Computed values

1. orthorhombic SiSe in Cmcm: B3LYP total magnetic moment per atom 0.00 Bohr magnetons per atom
2. rhombohedral K2Mn3Br8 in R-3m: r2SCAN+U+rVV10 (remark: the magnetic order is undecided) total magnetic moment per atom 1.15 Bohr magnetons per atom
3. Ca3ZnO in I4/mcm: r2SCAN meta-GGA total magnetic moment per atom 0.00 Bohr magnetons per atom
4. orthorhombic Cs2HfS3 in Cmcm: HSE06 hybrid DFT total magnetic moment per atom 0.00 Bohr magnetons per atom
5. rhombohedral ordered ZnTe0.25Se0.75 in R3m: r2SCAN+rVV10 total magnetic moment per atom 0.00 Bohr magnetons per atom
6. K2Cu2ThS4 in C2/m: r2SCAN meta-GGA total magnetic moment per atom 0.00 Bohr magnetons per atom
7. (CH3NH3)2CdBr4 in Cmce: HSE06+D3 total magnetic moment per atom 0.00 Bohr magnetons per atom
8. ErHPo in P-6m2: r2SCAN meta-GGA (remark: 4f moments left out) total magnetic moment per atom 0.00 Bohr magnetons per atom
9. Rb2MoO4 in C2/m: r2SCANh total magnetic moment per atom 0.00 Bohr magnetons per atom
10. hexagonal ErCdGa in P-62m: r2SCAN meta-GGA (remark: 4f moments left out) total magnetic moment per atom 0.00 Bohr magnetons per atom
11. orthorhombic Y4ZnGa3 in Imm2: r2SCAN meta-GGA total magnetic moment per atom 0.12 Bohr magnetons per atom
12. rhombohedral Ir3Te8: r2SCAN meta-GGA total magnetic moment per atom 0.00 Bohr magnetons per atom
13. monoclinic Zn3Ni3(AsO4)4 in P2_1/c: r2SCAN+U total magnetic moment per atom 0.00 Bohr magnetons per atom
14. cubic ScHfRu2 in Fm-3m: r2SCAN meta-GGA total magnetic moment per atom 0.00 Bohr magnetons per atom
15. Ti4WC5 in I4/m: r2SCAN meta-GGA total magnetic moment per atom 0.00 Bohr magnetons per atom
16. β-PtO2 in Pnnm: r2SCANh total magnetic moment per atom 0.00 Bohr magnetons per atom
17. tetragonal Cu2CdO4 in I4_1/a: r2SCAN+rVV10 total magnetic moment per atom 0.00 Bohr magnetons per atom
18. nitratine (NaNO3): r2SCAN meta-GGA total magnetic moment per atom 0.00 Bohr magnetons per atom
19. La2LuSe3 in P-3m1: r2SCAN meta-GGA total magnetic moment per atom 0.00 Bohr magnetons per atom
20. tetragonal YAu2Zn9 in I4_1/amd: r2SCAN meta-GGA total magnetic moment per atom 0.00 Bohr magnetons per atom
21. Sc4Bi3Te in Cmmm: r2SCAN+rVV10 total magnetic moment per atom 0.00 Bohr magnetons per atom
22. tetragonal In2S3: r2SCAN meta-GGA total magnetic moment per atom 0.00 Bohr magnetons per atom
23. BiFe(BO3)2 in R-3: r2SCAN+U total magnetic moment per atom 0.00 Bohr magnetons per atom
24. tetragonal ordered BeGe0.5Si0.5As2 in I-4: r2SCAN meta-GGA total magnetic moment per atom 0.00 Bohr magnetons per atom